DFT results

formula, space group, system, method, remark, result
anatase TiO2, I41/amd, "Al on Ti's site next to F on O's site, charge +1, spin 1/2, about C1 symmetry, nucleus: Ti with 6 O at 1.88 to 2.28 Å, 2.28 Å from the atom with the most spin", DD-PBE0 on HSE06 geometries, "a lower, rearranged state exists", isotropic ⁴⁷Ti hyperfine coupling a 1.66 MHz; axial ⁴⁷Ti hyperfine coupling b (A∥ = a + 2b) -0.05 MHz; quadrupole coupling eQVzz/h of ⁴⁷Ti 27.5 MHz; net spin on the atom (in its Voronoi cell) -0.011 electrons
monoclinic HfO2, "P2_1/c, No. 14", "titanium at the hafnium position neighboring tin at the hafnium position, charge +1, spin 1/2, about C1 symmetry, nucleus: Ti with 7 O at 1.89 to 2.24 Å, part of the defect, 2.06 Å from the atom with the most spin", PBEsol on HSE06 geometries, "transition-metal guests' couplings missed their lab check; much of the isotropic part may be the PAW potential's error; the orbital term is left out, and may be large", isotropic ⁴⁷Ti hyperfine coupling a 2.09 MHz
MgO, "Fm-3m, No. 225", "titanium at the magnesium position neighboring gallium at the magnesium position, charge 0, spin 1/2, about C2v symmetry, nucleus: Ti with 6 O at 2.05 to 2.34 Å, part of the defect and with the most spin", r2SCAN on HSE06 geometries, "transition-metal guests' couplings missed their lab check; this charge is never the stable one; much of the isotropic part may be the PAW potential's error; the orbital term is left out, and may be large; in a test radical the isotropic part was over 25% off the all-electron value", isotropic ⁴⁷Ti hyperfine coupling a 9.16 MHz
bixbyite In2O3, "Ia-3, No. 206", "oxygen self-interstitial neighboring titanium at the indium position, charge +2, spin 1/2, on the In site with 6 O at a mean 2.19 Å, about C1 symmetry, nucleus: Ti with 7 O at 1.91 to 2.13 Å, part of the defect, 2.13 Å from the atom with the most spin", HSE, transition-metal guests' couplings missed their lab check, isotropic ⁴⁷Ti hyperfine coupling a 1.15 MHz; axial ⁴⁷Ti hyperfine coupling b (A∥ = a + 2b) 0.26 MHz
w-AlN, -, "titanium at the aluminum position neighboring calcium at the aluminum position, charge -1, spin 1/2, about Cs symmetry, nucleus: Ti with 4 N at 1.90 to 2.05 Å, part of the defect and with the most spin", r2SCAN on HSE06 geometries, "transition-metal guests' couplings missed their lab check; much of the isotropic part may be the PAW potential's error; the orbital term is left out, and may be large; in a test radical the isotropic part was over 25% off the all-electron value", isotropic ⁴⁷Ti hyperfine coupling a 23.1 MHz